Simulation summary

According to WC, CaAg2Ge2 [I4/mmm] (constrained to the CaNi2Ge2 lattice) has a density of electronic states g(E) within roughly 0.2 eV on either side of the Fermi level of 0.238 states/eV per atom. At the DFT-r2SCAN level, SrAgPt2Sn [I-4m2] shows a density of electronic states g(E) within roughly 0.2 eV on either side of the Fermi level of 0.435 states/eV per atom, a Drude plasma energy ħω_p averaged over directions of 5.123 eV, an ω_p (basal plane) of 5.181 eV, a c-axis unscreened plasma energy of 5.005 eV, a direction-averaged ρλ of 14.15 10⁻¹⁶ Ω m² and a product of resistivity and electron mean free path in the ab plane of 13.78 10⁻¹⁶ Ω m². According to DFT (LDA), Ga2Al2N3P [P3m1] (+1.6% biaxial strain in the (0001) plane) has a density of electronic states g(E) within roughly 0.2 eV on either side of the Fermi level of 0.043 states/eV per atom, a strain energy per atom of 6.155 meV/atom and a mean in-plane stress (negative in compression) of 4.804 GPa. At the DFT-PBEsol level, Ta2Au [I4/mcm] shows a density of electronic states g(E) within roughly 0.2 eV on either side of the Fermi level of 0.697 states/eV per atom, a Drude plasma energy ħω_p averaged over directions of 3.341 eV, an ω_p (basal plane) of 2.997 eV, a c-axis unscreened plasma energy of 3.941 eV, a direction-averaged ρλ of 17.16 10⁻¹⁶ Ω m² and a product of resistivity and electron mean free path in the ab plane of 20.73 10⁻¹⁶ Ω m². According to r2SCAN+rVV10, ZrTiSi [P-62m] has a density of electronic states g(E) within roughly 0.2 eV on either side of the Fermi level of 0.573 states/eV per atom. According to DFT-PBEsol, MoSe2 [Pnnm] has a density of electronic states g(E) within roughly 0.2 eV on either side of the Fermi level of 0.351 states/eV per atom, a Drude plasma energy ħω_p averaged over directions of 2.544 eV and a direction-averaged ρλ of 32.61 10⁻¹⁶ Ω m². At the DFT-r2SCAN level, MoCo3 [I4/mmm] shows a density of electronic states g(E) within roughly 0.2 eV on either side of the Fermi level of 0.723 states/eV per atom, a Fermi-surface average of v_F of 3.203 10⁵ m/s, a spin polarization near E_F of -30.09 % and a largest single-site spin moment (m_max) of 1.506 Bohr magnetons. According to DFT-r2SCAN, InGaSb2 [C222] has a density of electronic states g(E) within roughly 0.2 eV on either side of the Fermi level of 0.359 states/eV per atom and a Fermi-surface average of v_F of 11.36 10⁵ m/s.